Calculated properties

At the r2SCAN level, platinum in an interstitial position in quartz (silicon dioxide) (P3221, #154) (net spin 1 μB at charge +1 and 0 μB at charge 0) (remark: such values missed their lab check) shows a PL band width W(0 K) for electron capture by the +1 state of 0.53 eV and a 0 K emission peak width (FWHM) for capture of a VBM hole by the 0 charge state of 0.53 eV.
According to PBE0-D3(BJ), the gas-phase reaction Pb(NMe2)2 → Pb(NMe2) + NMe2 (remark: not checked against measurements) has a bond dissociation enthalpy, ΔH_298 of 181.2 kJ/mol and a reaction entropy at a temperature of 298 K and a pressure of 1 bar of 178 J/(mol K).
At the r2SCAN + SOC level, trigonal Hg3NbF6 (P-31m, #162) (r2SCAN structure) (remark: without dispersion, so weakly bound layers or chains may lie too far apart) shows a specific Sharvin conductance, (0001) plane of 0.00453 ×10¹⁵ S/m², a specific Sharvin conductance, (10-10) plane of 0.390 ×10¹⁵ S/m², a specific Sharvin conductance, (11-20) plane of 0.385 ×10¹⁵ S/m² and a specific Sharvin conductance, (10-11) plane of 0.336 ×10¹⁵ S/m².
According to PBEsol + Landauer transport, the Co-doped (11-24)[1-100] symmetric tilt grain boundary in hcp Ru (substituting for Ru, 3.1 solute atoms per nm²) (remark: the same calculation in r2SCAN missed its lab check on pure metals' clean boundaries; the functionals differ widely on the added resistance; what a magnetic solute adds depends strongly on the functional; the functionals differ on the solute's moment; may not be converged; its magnetic state is unsure) has a RA_doped − RA_clean of -0.015 fΩ m², an area-normalized resistance of 0.726 fΩ m², an electron reflection coefficient R (mean) of 56.0 % and a Landauer conductance divided by cross-sectional area of 0.7710 ×10¹⁵ S/m².
According to r2SCAN, the vacancy-mediated Rh self-diffusion jump in cubic rhodium aluminide (RhAl) (Pm-3m, #221) (2.98 Å jump with fractional vector 1, 0, 0) (remark: not checked against measurements) has a saddle-point energy relative to the initial state of 3.57 eV.
According to rev-vdW-DF2, the reaction OH* → H* + O* on N-terminated ε-TaN(10-11) has a d(O–H) at the transition state for the bond being cleaved of 1.29 angstrom, an imaginary frequency of the transition state (magnitude, rigid slab) of 1484 cm⁻¹, a net atomic Bader charges summed over the adsorbate in the transition state of -0.65 e and a ZPVE correction to the forward barrier height of -0.14 eV.
According to PBEsol ΔSCF on r2SCAN+rVV10 geometries, a C atom (in C4H12NSi; bonded to 3 H and N; one of 2 alike) of reacted SiMe3(NMe2) (split into C4H12NSi (on Al and N) and CH3 (on Al)) on clean AlN(10-10) surface (coverage 1.08 per nm²) (remark: not checked against measurements; other products may be lower) has a C 1s core-level shift relative to C bonded to 3 H and one N in gas-phase SiMe3(NMe2) of -0.06 eV.
According to ωB97M-V without VV10//ωB97X-D3(BJ), gaseous WF6(PMe3) (name: hexafluoro(trimethylphosphine)tungsten) (remark: not checked against measurements) has a rotationally averaged electronic polarisability in the static limit of 16.6 Å^3.
At the r2SCAN+rVV10 level, monoclinic (P21/c) Hf0.5Zr0.5O2 with Eu on 6.25% of the cation sites and compensating vacancies on 1.56% of the O sites (stress-free, one quasi-random Hf15Zr15Eu2O63 cell) shows an effective coordination number (ECN) of Eu of 6.8, a mean interatomic distance from Eu to its bonded neighbors of 2.306 angstrom, an effective coordination number (ECN) of Hf of 6.6, a mean interatomic distance from Hf to its bonded neighbors of 2.127 angstrom, an effective coordination number (ECN) of Zr of 6.6 and a mean interatomic distance from Zr to its bonded neighbors of 2.136 angstrom.
At the HSE06 level, a Si atom (bonded to 4 O at 1.60 to 1.62 Å; 1.6 Å into the amorphous SiO2 from the Si/SiO2 interface at the channel's lower face) in a stack of HfO2/nitrided SiO2 on Si(001) (remark: one small model of the interface) shows a ground-state IAO charge of Si of 1.83 e.
According to r2SCAN+rVV10//rev-vdW-DF2, IrCl3* + H* → IrCl2* + HCl* on the Si-terminated IrSi(011) surface (b < a < c) (remark: this method puts whole depositions too far uphill; a bond is so stretched that an adsorbate may be little more than its pieces) has a ΔEr (each adsorbed species calculated separately) of 0.62 eV.
At the RPBE//rev-vdW-DF2 level, CH3NC(CH3)NCH adsorbed on Cu(111) (remark: the same calculation in rev-vdW-DF2 missed its lab check) shows a formation energy (gas-phase references: CH4, NH3, H2) of 7.36 eV.